DFT results

r²SCAN+U shifted to the HSE06 gap predicts that Rb3Ni2PaO6 (C2/m) has a direct optical absorption onset E_onset at 1 μm⁻¹ of 4.90 eV, a calculated E_onset − Eg of 0.26 eV, a direct optical absorption onset E_onset at 10 μm⁻¹ of 5.61 eV, a direct absorption coefficient at 589 nm of 0.00 per μm and a photovoltaic efficiency limit of a 0.5 μm film from direct optical transitions of 0.0 %.